* lanthanum monosulfide (LaS) (P63/mmc, #194), (10-11) slab: r²SCAN surface energy γ 0.8 J/m^2
* AcO (Fm-3m, #225): GGA-PBE magnetization M 0.0 Bohr magnetons per atom
* (010)-oriented CsSiN2H surface (Cmce, #64): r²SCAN+rVV10 ionization potential (IP) 1.7 eV
* orthorhombic iron disulphide: r²SCAN+rVV10 B0 161 GPa, modulus of rigidity 139 GPa, Young's modulus 324 GPa [experiment: bulk modulus 146.5 GPa (marcasite, 298 K, DAC XRD compression); FeS2 (pyrite, Pa-3): shear modulus 132.5 GPa (isotropic polycrystalline average), Young's modulus 286.8 GPa (298 K, average value)]
* (0001)-oriented Er5Pt4 surface (R-3m, #166): r²SCAN E_vac − EF 2.6 eV
* CrB-type molybdenum monoboride: r²SCAN+rVV10 ρ 8.65 g/cm³, E_hull (compound itself excluded from the hull) 12 meV/atom, cohesive energy of the solid 6.68 eV per atom, density of states at the Fermi level 0.42 per eV per atom [experiment: density 8.4 g/cm³ (β)]
* Ni2Ga2Si (P-3m1), (01-12) surface: RPBE (remark: on (01−12), nearest to Si) activation barrier Ea for dissociating gaseous N2 on the surface, calculated with the RPBE functional 2.96 eV, RPBE transition-state energy for N2 dissociation 2.96 eV, final-state energy EFS for N2 dissociation (adjacent fragments, RPBE) 1.78 eV
* Cu2O doped to 10^20.5 cm⁻³ with lithium and grown at 600 °C with the anion chemical potential a fraction 0.65 of the way from the anion-poor to the anion-rich limit: r²SCAN acceptor level measured from the valence-band edge 0.145 eV
* Ca2RuH6 (Fm-3m, #225): r²SCAN+rVV10 mean atomic volume 10 Å3/atom
* cation-first AlAs-on-InAs heterojunction at a strain of −0.5%: GGA-PBEsol strain magnitude in the barrier 6.72 %
* spinel Y2CdSe4: HSE theoretical lowest direct bandgap 1.48 eV
* Er4VHO3(C2O4)2(HPO3)3·8H2O (P1, #1): r²SCAN (remark: 4f moments left out) magnetization M 0.0 Bohr magnetons per atom
* ZrRh2Te (P4/nmm, #129): GGA-PBE ρ 8.15 g/cm³, E_hull (compound itself excluded from the hull) 244 meV/atom, cohesive energy of the solid 5.50 eV per atom, density of states at the Fermi level 0.88 per eV per atom
* EuHfN2 (R-3m, #166): r²SCAN magnetization M 0.0 Bohr magnetons per atom
* SnO, doped with 10^19.6 cm⁻³ Na, grown at 545 °C with anion share 1: r²SCAN log₁₀ of the free-hole density nh in cm⁻³ 19.62, acceptor level measured from the valence-band edge 0.0606 eV, base-10 logarithm of the compensating charge per cubic centimeter 13.01, solute supersaturation Δμ -0.0778 eV
* (001)-oriented ThRu2SiP surface (P4/mmm, #123): RPBE (remark: on the Th side of (001), nearest to P and Th) activation barrier Ea for dissociating gaseous N2 on the surface, calculated with the RPBE functional 0.03 eV, dissociation barrier of adsorbed N2 (RPBE) 0.50 eV, RPBE transition-state energy for N2 dissociation 0.03 eV, final-state energy EFS for N2 dissociation (adjacent fragments, RPBE) -1.55 eV
* TiCuGe2 (P4/nmm): GGA-PBEsol formation enthalpy -0.4 eV per atom
* Sr2HfO4 (Pbca, #61): r²SCAN self-trapped hole (STH) binding energy 0.75 eV, STH level depth 1.96 eV
* ZrGeSb (P4/nmm, #129): r²SCAN+rVV10 B0 108 GPa, modulus of rigidity 81 GPa, Young's modulus 195 GPa
* (0001)-oriented V6Au4Al2C3 surface (R-3m, #166): r²SCAN surface energy γ 0.8 J/m^2
* LiPr2Ni2 (P4/mbm, #127): r²SCAN formation enthalpy -0.1 eV per atom
* Ta3SnB (Cmcm): r²SCAN+rVV10 mean atomic volume 16 Å3/atom
* barium hydroxybromide (Ba(OH)Br) (Pnma, #62): DD-r²SCANH with spin-orbit coupling theoretical band gap Eg 7.3 eV
* BaHgI (R-3m, #166): vdW-DF-cx formation enthalpy -1.1 eV per atom
* PrPt (Cmcm): GGA-PBEsol ρ 11.68 g/cm³, density of states at the Fermi level 0.65 per eV per atom
* IrGaSn (Cmce, #64): r²SCAN magnetization M 0.0 Bohr magnetons per atom
* −0.3% strained Rh3Cu/Ir(111) surface at 180 °C: PBE normalized first moment of the d-projected DOS -1.86 eV, lowest ΔE for place exchange with the second layer -0.05 eV, C–O stretching frequency of atop CO 2023 1/cm, adsorbate desorption temperature 584 K, surface coverage of adsorbed CO 0.75 ML
* WIr2 (Pnma, #62): LDA magnetization M 0.0 Bohr magnetons per atom
* (100)-oriented rock-salt tantalum monocarbide surface (Fm-3m, #225): GGA-PBE surface energy γ 1.6 J/m^2 [experiment: TaC (phase not stated): mean surface energy 1.29 J/m² (1373 K)]
* ZrCuAl2 (P4/mmm, #123): r²SCAN ρ 5.34 g/cm³, E_hull (compound itself excluded from the hull) 77 meV/atom, cohesive energy of the solid 4.64 eV per atom, density of states at the Fermi level 0.36 per eV per atom
* HF/TFA (230 °C, 1000 Pa): PBE-D3 (remark: the pressure is the additive's, beside 1,000 Pa of HF) transition state energy ETS with the helper molecule on nitride -0.64 eV, ratio of additive-assisted to total nitride etch rate 0.75, transition-state energy ETS for the additive-assisted reaction on oxide 0.03 eV, base-10 logarithm of the selectivity for nitride 3.79
* LaTeS (Cmce, #64): HSE theoretical band gap Eg 1.1 eV